Calculated properties

* Ba3FeTa2O9 (C2/m): r2SCAN+U occupation n_2p per O atom 5.1, occupied O 2p band center relative to the valence band maximum -3.71 eV
* LaZrSb (I4/mmm): r2SCAN+rVV10 occupation n_5d per La atom 2.3, mean energy of the filled lanthanum 5d states measured from the Fermi level -1.93 eV, occupation n_4f per La atom 0.1, mean energy of the filled lanthanum 4f states measured from the Fermi level -1.69 eV, occupation n_4d per Zr atom 3.1, mean energy of the filled zirconium 4d states measured from the Fermi level -1.43 eV
* Ta4ZnGe (P4/mcc): r2SCAN occupation n_5d per Ta atom 4.1, mean energy of the filled tantalum 5d states measured from the Fermi level -2.20 eV, occupation n_3d per Zn atom 9.9, mean energy of the filled zinc 3d states measured from the Fermi level -7.54 eV, occupation n_4s per Ge atom 1.2, mean energy of the filled germanium 4s states measured from the Fermi level -10.10 eV
* CsHBr2 (I4/mcm): r2SCAN+rVV10 occupation n_5p per Cs atom 6.0, occupied Cs 5p band center relative to the valence band maximum -6.30 eV, occupation n_1s per H atom 0.6, occupied H 1s band center relative to the valence band maximum -4.34 eV, occupation n_4p per Br atom 5.5, occupied Br 4p band center relative to the valence band maximum -0.80 eV